Simulation summary

Compound; Symmetry; Case; Functional; Remark; Result
hydrogen-terminated silicon (100)-(2×1) with one hydrogen atom at each end of every dimer; -; band of the umbrella of CH3 bonded to C (3 modes per cell) at the reacting site after the step Si-H* + Hf(NEtMe)4 → Si-Hf(NEtMe)3* + HNEtMe, 1.2 nm² cell; GGA-PBEsol; the product may have lower forms; harmonic freq. (intensity-weighted avg.) 1325 cm^-1
aqueous conversion of [Cu(C2H2N3)(H2O)5]⁺ (octahedral, doublet, ligand bound by 1 ring N) to [Cu(C2H3N3)(OH)(H2O)2]⁺ (square planar, doublet, ligand bound by 1 ring N, protonated at ring N); -; "balanced by liquid water; ligand, in any protonation state: 1,2,4-triazole"; r²SCAN-D4/SMD//B3LYP-D4 with no outer waters; not checked against measurements; standard-state Gibbs free energy change (25 °C) 3.8 kJ mol⁻¹
bare RuAl(110); -; "Si atom (in C2H6Si; bonded to 2 C, and to 2 Ru of the surface) of reacted SiMe2Cl2 (split into C2H6Si (on Ru) and 2 × Cl (on Al and Ru)), coverage 1.00 per nm²"; RPBE ΔSCF on r²SCAN+rVV10 geometries; "not checked against measurements; other products may be lower"; core-level Si 2p3/2 binding-energy shift (relative to Si bonded to 2 C and 2 Cl in gaseous SiMe2Cl2, after adding the adsorbate-free surface's work function) -4.07 eV
4H-SiC; P63mc; Ti on Si's site next to interstitial C, 4H polytype, charge 0, Cs symmetry, atom: the defect's C, with 1 C, 1 Si and 1 Ti as neighbours; r²SCAN; -; "largest eigenvalue of the on-site force-constant matrix (all other atoms held fixed) 69.5 eV/Å²; self-force constant along the middle principal axis with the rest of the lattice frozen 21.3 eV/Å²; smallest eigenvalue of the on-site force-constant matrix with all other atoms held fixed 8.79 eV/Å²"
pseudomorphic Nb overlayer on clean ZrN(100); -; -; r²SCAN+rVV10; this method missed its lab check on wetting; "per-atom energy of deposited monolayer 1 relative to the unstrained bulk metal (negative if the film wets the substrate) 1.10 eV; energy change per atom on transferring metal from its unstrained bulk to monolayer 2 -0.28 eV; energy change per atom on transferring metal from its unstrained bulk to monolayer 3 -0.29 eV; change in surface free energy from the first ML at 0 K, with the metal chemical potential set to the bulk metal 1.69 J/m2; Eb per atom at 1 ML vs. free atoms (positive = bound) 5.66 eV"
aqueous conversion of [Hg(NH3)(H2O)5]²⁺ (distorted octahedral, singlet) to [Hg(NH3)(H2O)4]²⁺ (trigonal bipyramidal, singlet); -; balanced by liquid water; PBE0-D3(BJ)/SMD//B3LYP-D4 with no outer waters; not checked against measurements; standard-state Gibbs free energy change (25 °C) -0.1 kJ mol⁻¹
the Σ57 (445)[1-10] symmetric tilt grain boundary in fcc Ir; -; -; RPBE; not checked against measurements; W_sep (work of separation) 3.20 J/m2
amorphous In-Zn-O with In:Zn = 2:1; -; "O atom (bonded to 3 In and 1 Zn; 2.67 Å from the defect) at interstitial H (charge -1; as H on metal; nearest metals In at 1.8 Å, In at 2.1 Å, In at 2.7 Å, Zn at 3.1 Å and Zn at 3.4 Å)"; HSE06 on r²SCAN geometries; "such values missed their lab check; a learned potential made the glass; usually not the lowest form at this charge"; ¹⁷O quadrupolar coupling constant C_Q 3.05 MHz
W_ad on bcc-W(111); -; in a larger cell of 135 sites, ideal cut; RPBE; "not checked against measurements; this ideal face wouldn't be stable in equilibrium"; E_form vs. bulk 0.21 eV
gas-phase reaction Ta(vinyl)F4 → TaHF4 + C2H2; -; -; r²SCAN-D4//PBE0-D3(BJ); not checked against measurements; enthalpy of reaction at 298 K 208.5 kJ mol⁻¹
reaction 11/2 [Al(N(CH3)2)3]2(g) + RuF5(g) → RuAl6(s) + 5 Al(N(CH3)2)2F(g) + 23/2 HN(CH3)2(g) + 23/2 CH3NCH2(g); -; -; rev-vdW-DF2; this method missed its lab check, putting depositions too far uphill; "ΔE_elec of reaction 16.45 eV; free energy change of the reaction at 200 °C, 1 bar of each gas -3.05 eV; free energy change of the reaction at 300 °C, 1 bar of each gas -6.80 eV; free energy change of the reaction at 400 °C, 1 bar of each gas -10.53 eV"
halite-type Ga0.75Sc0.25N with yttrium replacing 12.5% of the host cations; -; stress-free, one quasi-random Ga30Sc12Y6N48 cell; GGA-PBEsol; the same calculation in r2SCAN+rVV10 missed its lab check; energy relative to the wurtzite-type (B4) structure 321.6 meV per formula unit